Calculated properties

When S vacancy in Cd2SeS (P-4m2) is calculated with hybrid DFT (HSE06), the transition level above valence band (+2/0) is 1.31 eV and the transition level below conduction band (+2/0) is 0.45 eV.
When Nb2SnC MAX phase is calculated with DFT (r2SCAN), the volume is 16 Å³ per atom.
We ran hybrid DFT (HSE06) on V_Li in Li2W2O7 (P-1) (atomic position 2i: 0.31, 0.24, 0.4) and found that its transition level above valence band (+1/0) is 0.85 eV, its transition level below conduction band (+1/0) is 4.26 eV, its transition level above valence band (0/-1) is 0.89 eV and its transition level below conduction band (0/-1) is 4.22 eV.
We ran DD-RSH-CAM on C_N in Ca3HfZr2N6 (C2/m) (atomic position 4i: 0.17, 0, 0.06) and found that its transition level above valence band (+3/+1) is 0.36 eV, its transition level below conduction band (+3/+1) is 1.18 eV, its transition level above valence band (+1/0) is 0.47 eV, its transition level below conduction band (+1/0) is 1.06 eV, its transition level above valence band (0/-1) is 0.68 eV and its transition level below conduction band (0/-1) is 0.86 eV.
We ran DFT (r2SCAN) on a neutral Bi vacancy in La6BiO12 (R-3) (Bi-rich) and found that its formation energy is 6.6 eV.
We ran r2SCAN with HSE06 band edges on O vacancy in Ba3Lu4O9 (R32) (site 9d at 0.55 0 0) (remark: further charges may be stable; The perfect crystal gains by a distortion that a defect or a carrier set off in another calculation, so it is probably unstable at 0 K, and these numbers are for the undistorted form; From another starting structure this defect rearranged the whole cell, so a lower form exists, its energies are upper limits, and its levels may be wrong) and found that its transition level above valence band (+2/+1) is 2.97 eV, its transition level below conduction band (+2/+1) is 1.73 eV, its transition level above valence band (+1/0) is 3.88 eV and its transition level below conduction band (+1/0) is 0.81 eV.
We ran r2SCAN with HSE06 band edges on Li_Mg in magnesite (MgCO3) (at the allowed chemical potentials that minimize its formation energy) (remark: further charges may be stable) and found that its formation energy with Fermi level in mid gap is -0.40 eV.
We ran hybrid DFT (HSE06) on H_i in Ba3V2O8 (R-3m) and found that its transition level above valence band (+1/0) is 3.70 eV and its transition level below conduction band (+1/0) is 1.68 eV.
When the (101) K6Pb2O5 surface (P-1) (outermost layer KPbO, subsurface O, from the bulk band edges) is calculated with hybrid DFT (HSE06), the ionization energy is 4.0 eV.
When Te_i in α-TeO2 (P4_12_12) is calculated with DD-RSH-CAM (remark: From another starting structure this defect rearranged the whole cell, so a lower form exists, its energies are upper limits, and its levels may be wrong), the transition level above valence band (+4/+2) is 2.30 eV, the transition level below conduction band (+4/+2) is 2.60 eV, the transition level above valence band (+2/0) is 3.36 eV, the transition level below conduction band (+2/0) is 1.55 eV, the transition level above valence band (0/-2) is 3.62 eV and the transition level below conduction band (0/-2) is 1.29 eV.
We ran r2SCAN with HSE06 band edges on V_O in Al4SiO8 (C2/m) (4i site, fractional coordinates 0.36, 0, 0.54, growth regime where this defect forms most readily) (remark: further charges may be stable) and found that its formation energy with Fermi level in mid gap is 2.13 eV.
We ran DFT (r2SCAN) on the (10-1) FeRuO4 surface (P2_1/c) (outermost layer 2 O, subsurface FeRu) and found that its moment within spheres of topmost atoms (Fe) is 3.55 μB and its moment within spheres of topmost atoms (Ru) is 1.19 μB.
We ran r2SCAN+rVV10 with HSE06 band edges on Cu vacancy in CuGa2AsTe2 (I-4m2) and found that its transition level above valence band (0/-1) is 0.03 eV and its transition level below conduction band (0/-1) is 0.91 eV.
When the (0001) 1T-NbTe2 surface (outermost layer Te, subsurface Nb) is calculated with r2SCAN+rVV10, the surface energy is 0.2 J/m².
When a configurationally random alloy of Sr2V0.125Ti0.875O4 (I4/mmm) is calculated with r2SCAN+U, the mean nearest neighbour distances (V–O) is 1.93 Å and the mean nearest neighbour distances (Ti–O) is 1.96 Å.
We ran DFT (r2SCAN) on the (010) orthorhombic Np surface (outermost layer Np, subsurface Np) and found that its surface energy is 2.0 J/m².